Simulation summary

[r2SCAN] tetragonal Cu2InAlS4 (space group I-42m, tetragonal), (100) facet, 10.8 Å thin film: IP = 4.92 eV
[r2SCAN] monoclinic Ba2GeO2S2 (space group P2_1/m, monoclinic), (010) facet, 9.2 Å thin film: IP = 5.93 eV
[r2SCAN] monoclinic Rb2SrSn2Se4 (space group C2/m, monoclinic), (010) facet, 8.4 Å thin film: IP = 4.26 eV
[vdW-DF2] rhombohedral Y2GeCl2 (space group R-3m, rhombohedral), 2D form, 2-layer: IP = 4.78 eV
[r2SCAN+D3(BJ)-ATM] monoclinic CuAl2Se3I (space group Cm, monoclinic), (010) facet, 3.9 Å thin film: IP = 5.57 eV
[r2SCAN] monoclinic MoVPt2Se8 (space group P2, monoclinic), 2D form, thickness 1 layer (remark: doubtful): IP = 5.13 eV
[rev-vdW-DF2] monoclinic Hf3Zr2S5Se5 (space group Cm, monoclinic), 2D form, 2-layer: IP = 5.91 eV
[LDA] orthorhombic KSnH (space group Ama2, orthorhombic), (100) facet, 7.0 Å thin film: IP = 2.88 eV
[TASK] orthorhombic Cd4HgSeTe4 (space group Imm2, orthorhombic), (010) facet, 11.4 Å thin film: IP = 5.47 eV
[HSE06@PBE] wurtzite aluminium arsenide, (11-20) facet, 10.0 Å thin film: IP = 5.85 eV [experiment: AlAs (F-43m): ionisation energy 6 eV]
[r2SCAN] rhombohedral CdS (cadmium(II) sulfide) (space group R3m, rhombohedral), (11-20) facet, 10.3 Å thin film: IP = 6.27 eV [experiment: CdS (P63mc): ionisation energy 7.21 eV]
[LDA] triclinic BaCu2Sb2Se6 (space group P-1, triclinic), (010) facet, 20.4 Å thin film: IP = 5.26 eV
[optB86b-vdW] ZrS2, Se substituting for S in a sheet, 2.08% Se: IP = 6.55 eV
[HISS] MgHgI2, thin (11-20)-oriented layer, thickness ≈ 8 Å, indices referred to the ordered cell, Br substituted for the outermost I: IP = 5.43 eV
[PBEsol+D3(BJ)] AlPSiS (space group P3m1), sheet, 2 layers (remark: doubtful): IP = 5.97 eV
[GAM] LaCrS3 (space group Pnma), (001) surface, 6.5 Å film: IP = 4.84 eV
[PBEsol] monoclinic RbSnCl3 (rubidium trichlorostannate) (space group P2_1/m, monoclinic), (001) facet, 7.8 Å thin film: IP = 5.66 eV
[r2SCAN] monoclinic YS2 (yttrium disulfide) (space group P2_1/c, monoclinic), (001) facet, 11.6 Å thin film: IP = 5.85 eV
[PBEsol] Sn4TeS7, neutral tin vacancy (next to 6 S) in a sheet, supercell size: 36 atoms (remark: doubtful): IP = 6.08 eV
[HSE12s] monoclinic In3GaNAs3 (space group Cm, monoclinic), (010) facet, 4.0 Å thin film: IP = 5.90 eV
[HSE06] rhombohedral MgHg3Te4 (space group R3m, rhombohedral), (11-20) facet, 4.6 Å thin film: IP = 5.65 eV
[PBEsol] cubic IrPTe (space group P2_13, cubic), (001) facet, 15.1 Å thin film: IP = 4.98 eV
[PBEsol] MnPt2Se6, neutral selenium-on-platinum antisite in a sheet, supercell size: 27 atoms: IP = 5.43 eV
[r2SCAN] monoclinic InAl3As3Sb (space group Cm, monoclinic), (010) facet, 4.2 Å thin film: IP = 5.65 eV